Simulation summary

When Y₃MgSn₂ [P4/mmm] is calculated with r2SCAN meta-GGA, the density is 5.34 g/cm³, the energy above competing phases is 60 meV/atom, the cohesive energy is 4.12 eV/atom and the states at Fermi level is 0.62 per eV per atom.

When Ni₂Ga₂O₅ [Cmcm] is calculated with r2SCAN+U, the density is 6.29 g/cm³ and the energy above competing phases is 32 meV/atom.

We ran r2SCAN meta-GGA on Nb₅Si₂ [P4₂/nmc] and found that its density is 7.33 g/cm³, its energy above competing phases is 161 meV/atom, its cohesive energy is 6.33 eV/atom and its states at Fermi level is 0.69 per eV per atom.

When Ca₂MgO₃ [Cmcm] (non-spin-polarized) is calculated with r2SCAN meta-GGA, the density is 3.38 g/cm³ and the cohesive energy is 5.42 eV/atom.

When LiCuMn3Se4 [P-43m] is calculated with r2SCAN meta-GGA, the density is 4.64 g/cm³, the energy above competing phases is 64 meV/atom and the cohesive energy is 3.64 eV/atom.

When NiSi₂S₅ [Pmma] is calculated with r2SCAN+rVV10, the density is 2.79 g/cm³ and the cohesive energy is 4.38 eV/atom.

We ran r2SCAN meta-GGA on Ni2Au [P-1] and found that its density is 13.23 g/cm³, its energy above competing phases is 81 meV/atom, its cohesive energy is 4.16 eV/atom and its states at Fermi level is 0.65 per eV per atom.

We ran r2SCAN+rVV10 on AsTeCl [P6₃mc] and found that its density is 4.88 g/cm³, its energy above competing phases is 1 meV/atom and its cohesive energy is 2.70 eV/atom.

We ran r2SCAN meta-GGA on CuSc₂O₄ [P2₁/c] and found that its density is 4.64 g/cm³, its energy above competing phases is 54 meV/atom and its cohesive energy is 6.25 eV/atom.

We ran r2SCAN+rVV10 on GeAs₂Se₅ [C2] and found that its density is 4.96 g/cm³, its energy above competing phases is 14 meV/atom and its cohesive energy is 3.15 eV/atom.

We ran r2SCAN+rVV10 on Cs₂Ag₂HgAs₂ [C2/m] and found that its density is 5.11 g/cm³, its energy above competing phases is 51 meV/atom and its cohesive energy is 2.44 eV/atom.

When Ga₅Ge₂Bi [Pm] is calculated with r2SCAN meta-GGA, the density is 6.28 g/cm³, the energy above competing phases is 113 meV/atom, the cohesive energy is 2.92 eV/atom and the states at Fermi level is 0.25 per eV per atom.

When Pb₂TiO₆ [P321] is calculated with r2SCAN+rVV10, the density is 8.28 g/cm³, the energy above competing phases is 21 meV/atom and the cohesive energy is 4.93 eV/atom.

When Fe₂OsAl [Imma] is calculated with r2SCAN meta-GGA, the density is 10.53 g/cm³, the energy above competing phases is 79 meV/atom, the cohesive energy is 5.42 eV/atom and the states at Fermi level is 0.42 per eV per atom.

We ran r2SCAN meta-GGA on NiAuB [P4/nmm] and found that its density is 13.03 g/cm³, its energy above competing phases is 283 meV/atom, its cohesive energy is 4.64 eV/atom and its states at Fermi level is 0.32 per eV per atom.

We ran r2SCAN+rVV10 on La₂PdAgBi₄ [Pccm] and found that its density is 10.04 g/cm³, its cohesive energy is 4.02 eV/atom and its states at Fermi level is 0.471 per eV per atom.